According to LAK on r2SCAN geometries, a Ga atom (bonded to 5 O; 3.57 Å from the defect) at interstitial H (charge +1; as a hydroxyl; nearest metals In at 2.5 Å, In at 2.7 Å, In at 2.9 Å, In at 3.2 Å and In at 3.3 Å) in amorphous InGaO_x (In/Ga = 3/1) (remark: such values missed their lab check; a learned potential made the glass; the sign means little, as η is near 1) has a quadrupole coupling C_Q of ⁷¹Ga of 20.6 MHz.
At the HSE06 level, the (Fe_Ga + Nᵢ) complex in GaN (charge +2, spin 2, about C1 symmetry, nucleus: Ga with 4 N at 1.93 to 1.96 Å, 3.18 Å from the atom with the most spin) (remark: may be spin-contaminated) shows a quadrupole coupling eQVzz/h of ⁶⁹Ga of -8.22 MHz, a field-gradient asymmetry η of 0.28, a net spin on the atom (in its Voronoi cell) of 0.008 electrons, a net s spin on the atom (in its PAW sphere) of 0.002 electrons, a net p spin on the atom (in its PAW sphere) of 0.005 electrons and a net d spin on the atom (in its PAW sphere) of 0.003 electrons.